First-principles data

At the HSE06 hybrid DFT level, AgLu17Sr6O32 in Pm shows an enthalpy of formation of -3.4 eV/atom.

According to DFT (PBE), DyPt2ZnSi in P4/nmm has an enthalpy of formation of -1.0 eV/atom.

At the r2SCAN meta-GGA level, TaBN in Cmcm shows an enthalpy of formation of -0.6 eV/atom.

At the r2SCAN meta-GGA level, TiVBe3 in P4/mmm shows an enthalpy of formation of -0.1 eV/atom.

At the r2SCAN+U+rVV10 level, Fe3Cl8 in P-3 shows an enthalpy of formation of -1.0 eV/atom.

At the optB86b-vdW level, IrO2H in Pnnm shows an enthalpy of formation of -0.8 eV/atom.

At the r2SCAN+rVV10 level, PtNiS2 in Pmmm shows an enthalpy of formation of -0.5 eV/atom.

At the r2SCAN+rVV10 level, CrMn2Te3 in P6_3/mcm shows an enthalpy of formation of -0.5 eV/atom.

At the r2SCAN meta-GGA level, VBr2Cl in Fddd shows an enthalpy of formation of -1.3 eV/atom.

At the r2SCAN+rVV10 level, BaReO3Cl3 in P21 shows an enthalpy of formation of -2.0 eV/atom.

According to r2SCAN+rVV10, AlAuO2 in R-3m has an enthalpy of formation of -2.1 eV/atom.

According to r2SCAN meta-GGA, Zn2Mg3CaP4 in P-3m1 has an enthalpy of formation of -0.8 eV/atom.

According to r2SCAN+rVV10, SrLaLuO4 in Pmc21 has an enthalpy of formation of -3.6 eV/atom.

At the r2SCAN+U level, Ni3O6As in P-1 shows an enthalpy of formation of -1.3 eV/atom.

At the DFT (PBE) level, TiCuF6 in P-1 shows an enthalpy of formation of -2.7 eV/atom.

At the DFT (PBE) level, MnCrB2 in Pmc2_1 shows an enthalpy of formation of -0.5 eV/atom.

According to r2SCAN+D4, Bi3LiO6 in P2_1/c has an enthalpy of formation of -1.3 eV/atom.

According to r2SCAN meta-GGA, AlBaCsF6 in F-43m has an enthalpy of formation of -3.8 eV/atom.

According to r2SCAN meta-GGA, BeCuEuSi2 in I-4m2 has an enthalpy of formation of -0.4 eV/atom.

At the DFT (PBE) level, Cs10Ni2O4Te3 in Pmmm shows an enthalpy of formation of -1.0 eV/atom.

At the r2SCAN meta-GGA level, SnZr2Hf3Sb3 in Cmcm shows an enthalpy of formation of -0.6 eV/atom.

According to r2SCAN+U, Na5Mn6Pd12O36 in Cm has an enthalpy of formation of -1.1 eV/atom.

At the DFT (PBE) level, PtBaP in P2_13 shows an enthalpy of formation of -1.1 eV/atom.

According to r2SCAN meta-GGA, ThPt5Si in R-3m has an enthalpy of formation of -0.8 eV/atom.

At the r2SCAN meta-GGA level, Na4B2O5 in Cmcm shows an enthalpy of formation of -2.2 eV/atom.

According to r2SCAN meta-GGA, AlTi2B2 in Cmmm has an enthalpy of formation of -0.8 eV/atom.

At the DFT (PBE) level, Ru2NbHf in Fm-3m shows an enthalpy of formation of -0.5 eV/atom.

According to r2SCAN meta-GGA, Eu3SiO5 in P6_3mc has an enthalpy of formation of -3.1 eV/atom.

According to r2SCAN+rVV10, K2CuNbS4 in Fddd has an enthalpy of formation of -1.2 eV/atom.

According to r2SCAN meta-GGA, Zn3W in Pm-3m has an enthalpy of formation of 0.1 eV/atom.

According to r2SCAN+rVV10, Tl2AcInTe4 in I-42m has an enthalpy of formation of -0.9 eV/atom.

At the DFT (PBE) level, Y(OH)F2 in Pna21 shows an enthalpy of formation of -3.1 eV/atom.